compound  system  method  remark  result
MgZnO2 (Pmc21) with 12.5% of the Mg sites occupied by Sb (2.6×10²¹ cm⁻³)  ordered alloy, periodic array of neutral dopants, at the undoped r2SCAN lattice, site symmetry m, no spin-orbit coupling  TASK on r2SCAN geometries  not checked against measurements; the host is distorted throughout the cell; another form is close in energy, and other methods may prefer it  calculated mean energy of the second-lowest majority-spin impurity band in the gap above the valence band edge 3.24 eV; calculated lower edge of the second-lowest majority-spin in-gap impurity band relative to the valence band maximum 3.18 eV; calculated top of the second-lowest majority-spin impurity band in the gap above the valence band edge 3.29 eV; filling of the second-lowest majority-spin impurity band in the gap 100 %; Sb-projected weight of the second-lowest majority-spin impurity band within the bandgap 53 %; fraction of the second-lowest majority-spin in-gap impurity band localized on the neighbors of Sb 29 %
MgZnO2 (Pmc21) with W on 6.25% of the Zn sites (1.3×10²¹ cm⁻³)  ordered alloy, periodic array of neutral dopants, at the undoped r2SCAN lattice, site symmetry 1, no spin-orbit coupling  TASK on r2SCAN geometries  not checked against measurements; another form is close in energy, and other methods may prefer it  calculated mean energy of the second-lowest majority-spin impurity band in the gap above the valence band edge 2.54 eV; calculated lower edge of the second-lowest majority-spin in-gap impurity band relative to the valence band maximum 2.53 eV; calculated top of the second-lowest majority-spin impurity band in the gap above the valence band edge 2.56 eV; filling of the second-lowest majority-spin impurity band in the gap 100 %; W-projected weight of the second-lowest majority-spin impurity band within the bandgap 67 %; fraction of the second-lowest majority-spin in-gap impurity band localized on the neighbors of W 17 %